Computed values

According to GGA-PBEsol, a 2D slab of BiInSe<sub>2</sub>Te has a mean nearest-neighbour distance of 2.832 Å, a vertical distance between the top and bottom atoms of 6.949 Å, a lattice parameter a of 4.117 Å and a mean distance between the indium site and the 6 closest atoms of 2.893 Å.
According to HSE, ordered In<sub>0.5</sub>Ga<sub>0.25</sub>Al<sub>0.25</sub>As (Pm) (+1.5% equibiaxial strain in (100)) has a computed band gap of 0.6 eV.
According to GGA-PBE, Zn2HfSnO6 (R3) (-2% biaxial strain in the (0001) plane) has a computed band gap of 2.5 eV.
According to HSE06@PBE, ordered Sn<sub>0.125</sub>Si<sub>0.875</sub>C (P3m1) has a computed min. direct gap of 3.446 eV.
At the HSEsol level, Al5P2As3 (Imm2) (on the lattice of Ga5P2As3) shows a computed band gap of 2.0 eV.
At the GGA-PBE level, YSc6GaN8 (C2/m) shows a mean atomic volume of 12 Å^3/atom.
According to GFN1-xTB (tight binding), Co3NiSi8 (Cmmm) (-4.5% biaxial strain in the (001) plane, other dimensions held) has an E(ε) − E(0) of 67.49 meV atom⁻¹ and an average in-plane stress (σ<sub>xx</sub> + σ<sub>yy</sub>)/2 (tensile > 0) of -20.08 GPa.
According to r²SCAN, TiSi<sub>2</sub>O<sub>6</sub> (C2) (+2% equibiaxial strain in (100)) has a lowest q = 0 optical phonon frequency ν<sub>opt</sub> (minus sign if imaginary) of 85.86 1/cm, an average high-frequency dielectric constant of 2.719 and a n<sub>∞</sub> (orientational average) of 1.649.
According to LDA, Pb2Si3C3Sn2 (R3m) (at 12 GPa) has a lattice parameter a of 3.125 Å, a unit cell dimension c of 56.08 Å, a calculated density of 8.108 g/cc, a mean nearest-neighbour distance of 2.175 Å, a minimum distance from C to its nearest neighbors of 1.802 Å and a longest center-to-vertex distance in the C coordination polyhedron of 2.022 Å.
According to r²SCAN, NbW<sub>3</sub>C<sub>2</sub>N<sub>2</sub> (Pmm2) (-1% equibiaxial strain in (001)) has a DOS within ~0.2 eV of E<sub>F</sub> of 0.215 states/eV per atom and an average in-plane stress (σ<sub>xx</sub> + σ<sub>yy</sub>)/2 (tensile > 0) of -9.108 GPa.
At the r2SCAN+rVV10 level, CoF<sub>2</sub> (cobalt fluoride) (P4<sub>2</sub>/mnm) (-1.2% equibiaxial strain in (001)) shows a net magnetic moment μ of 0.0 μB per atom.
At the SevenNet-0 (machine-learned potential) level, NaLiHg (P-6m2) (on the lattice of NaAuHg) shows a K<sub>0</sub> of 16 GPa.